Calculated properties

## Ir (space group Fm-3m), random distribution of Zn on the Ir sublattice, defect-to-lattice-site ratio 2.9:100
DFT-PBEsol results
RMS atomic displacement from lattice sites: 0.01 Å
largest eigenvalue of the strain tensor relative to the volume-matched perfect crystal, in any cell, accurate to within 2 points: 0.1 %

## AlTi (space group P4/mmm), random distribution of Cl on the Al sublattice, 5.9 defects per 100 lattice sites, i.e. 12% of the Al sublattice
DFT-PBEsol results
remark: many defects may have changed form on relaxing
RMS atomic displacement from lattice sites: 0.24 Å
largest eigenvalue of the strain tensor relative to the volume-matched perfect crystal, in any cell, accurate to within 2 points: 0.8 %

## CoSi (space group P2₁3), carbon atoms inserted at random interstitial positions, 6.2 defects per 100 lattice sites, initialized ferromagnetically
DFT-PBEsol results
remark: the interstitials may not be on their most stable site; a cell changed shape, which a film might not allow; not fully relaxed
RMS atomic displacement from lattice sites: 0.21 Å
largest eigenvalue of the strain tensor relative to the volume-matched perfect crystal, in any cell, accurate to within 2 points: 3.0 %
average interstitial–Si coordination number: 2.8
average interstitial–Co coordination number: 3.2

## OsAl (space group Pm-3m), antisite disorder, long-range order parameter 0.00, where 1 is ordered and 0 random, begun with parallel moments
DFT-PBEsol results
remark: the lattice partly rebuilt itself on relaxing; a cell changed shape, which a film might not allow; relaxed without spin
RMS atomic displacement from lattice sites: 0.46 Å
largest eigenvalue of the strain tensor relative to the volume-matched perfect crystal, in any cell, accurate to within 2 points: 10.5 %

## AlNi (space group Pm-3m), random distribution of Ru on the Ni sublattice, 2.8 defects per 100 lattice sites, i.e. 6% of the Ni sublattice
DFT-PBEsol results
RMS atomic displacement from lattice sites: 0.03 Å
largest eigenvalue of the strain tensor relative to the volume-matched perfect crystal, in any cell, accurate to within 2 points: 0.2 %

## Ta (space group Im-3m), random distribution of Ga on the Ta sublattice, defect-to-lattice-site ratio 12.0:100
DFT-PBEsol results
RMS atomic displacement from lattice sites: 0.08 Å
largest eigenvalue of the strain tensor relative to the volume-matched perfect crystal, in any cell, accurate to within 2 points: 0.7 %

## Mo (space group Im-3m), random distribution of Cl on the Mo sublattice, defect-to-lattice-site ratio 12.0:100
DFT-PBEsol results
remark: many defects may have changed form on relaxing
RMS atomic displacement from lattice sites: 0.24 Å
largest eigenvalue of the strain tensor relative to the volume-matched perfect crystal, in any cell, accurate to within 2 points: 0.5 %

## AlY (space group Cmcm), random distribution of Al on the Y sublattice, 6.2 defects per 100 lattice sites, i.e. 12% of the Y sublattice
DFT-PBEsol results
remark: even the perfect host changes shape in PBEsol, so it may not keep this structure; the lattice partly rebuilt itself on relaxing; a cell changed shape, which a film might not allow
RMS atomic displacement from lattice sites: 0.35 Å
largest eigenvalue of the strain tensor relative to the volume-matched perfect crystal, in any cell, accurate to within 2 points: 13.4 %

## TiSi2 (space group Fddd), randomly placed Pd atoms on Ti sites, 2.9 per 100 lattice sites, or 9% of the Ti sites
DFT-PBEsol results
RMS atomic displacement from lattice sites: 0.05 Å
largest eigenvalue of the strain tensor relative to the volume-matched perfect crystal, in any cell, accurate to within 2 points: 0.5 %

## Al (space group Fm-3m), random distribution of W on the Al sublattice, defect-to-lattice-site ratio 5.8:100
DFT-PBEsol results
RMS atomic displacement from lattice sites: 0.08 Å
largest eigenvalue of the strain tensor relative to the volume-matched perfect crystal, in any cell, accurate to within 2 points: 0.7 %

## Rh (space group Fm-3m), random distribution of Ag on the Rh sublattice, defect-to-lattice-site ratio 12.0:100
DFT-PBEsol results
RMS atomic displacement from lattice sites: 0.05 Å
largest eigenvalue of the strain tensor relative to the volume-matched perfect crystal, in any cell, accurate to within 2 points: 0.1 %